Compound	Space group	Method	Theoretical bandgap energy [eV]
orthorhombic LiInMn2Sn2	Imma	HSE12s	0.0
monoclinic Al2B2NAs3	Cm	DFT (PBEsol)	0.0
triclinic GaB4As2P2Sb	P1	r2SCAN+rVV10+SOC	1.0
orthorhombic Al3PAsSb	Imm2	DFT (r2SCAN)	1.4